[GGA-PBEsol] Zr2SrBaO6 in P4/mmm, no. 123, -2.4% (110) biaxial strain: electron effective mass m* = 0.47 m_e
[PET-MAD-S 1.6 (machine-learned potential)] Zr2CN in R-3m, no. 166: volume = 12.6 Å³/atom
[HSE06@PBE] WHfLi2O6 in R3, no. 146, [0001] axis strained uniaxially by +3.6%: calculated minimum direct band gap = 4.817 eV
[GGA-PBEsol] AlGaN2 in P3m1, no. 156, +1% (0001) biaxial strain: calculated E_gap = 2.74 eV
[HSE06@PBE] α-KTe: calculated minimum direct band gap = 1.768 eV
[LDA] Co2Li9Sr in P6/mmm, no. 191: DOS within ~0.4 eV of EF = 0.821 states/eV per atom, spin polarization near EF = -43.53 %, maximum atom-resolved spin moment = 1.138 μ_B
[PBE+D3(BJ)] ZnMg2Cl6 in C2/m, no. 12: compression modulus = 23 GPa
[PET-OMat-S (machine-learned potential)] InMn3Ti3Sb in Amm2, no. 38: volume = 16.6 Å³/atom